When Sc₃AsS₂Se₄ (Cm) (uniaxial strain ∥ [010]: +0.75%) is calculated with rVV10, the cell volume per atom is 23.5 Å^3/atom.

When K₂PtP₂ (Cmcm) is calculated with optPBE-vdW, the cell volume per atom is 26.9 Å^3/atom.

When B2 IrAl (Pm-3m) (-1.5% uniaxial strain along [001]) is calculated with DFT (PBEsol), the cell volume per atom is 13.3 Å^3/atom.

When ordered Sn₀.₇₅Ge₀.₂₅O₂ (C2/m) is calculated with rigid-ion Morse (force field), the cell volume per atom is 11.3 Å^3/atom.

We ran r2SCAN+D3(BJ)-ATM on Bi₂TlO₄F (C2/m) and found that its cell volume per atom is 14.5 Å^3/atom.

We ran DFT (PBEsol) on Rb4Pd2As3P (Pm) and found that its cell volume per atom is 29.4 Å^3/atom.

We ran r2SCAN+rVV10 on NbAl₂Mn₃ (P4/mmm) and found that its cell volume per atom is 14.7 Å^3/atom.

When Ba₄ZnAu (P4/mmm) is calculated with MACE-MPA-0 (machine-learned potential), the cell volume per atom is 44.4 Å^3/atom.